Task: estimate the DFT (r2SCAN) result for ScTiO (space group P-3m1, no. 164).
Answer: bulk modulus B_0 144 GPa

Task: estimate the DFT (r2SCAN) result for WMo3 (space group Fm-3m, no. 225).
Answer: RMS Fermi velocity v_F,rms 8.06 10⁵ m/s, a-axis plasma frequency 7.37 eV, b-axis plasma energy ħω_p 7.37 eV and unscreened plasma frequency along c 7.37 eV

Task: estimate the r2SCAN+U result for RaMn2O(AsO4)2 (space group C2, no. 5) (remark: without scattering by spins).
Answer: lattice thermal conductivity along the a axis at 300 K from the Boltzmann transport equation with r2SCAN+U 3.65 W/(m K), b-axis lattice thermal conductivity κ_l at T = 300 K from Boltzmann transport theory at the r²SCAN+U level 2.43 W/(m K), phonon thermal conductivity in the c direction at 300 K from the BTE with r2SCAN+U force constants 1.98 W/(m K), largest eigenvalue of κ_lat (r2SCAN+U, phonon BTE, T = 300 K) 3.66 W/(m K) and average κ_L at 300 K without isotope scattering (r2SCAN+U, phonon BTE) 2.68 W/(m K)

Q: What does DFT (r2SCAN) give for Ba2Hg3Tl3 (space group R3m, no. 160)?
A: The volume is 31.0 Å³/atom.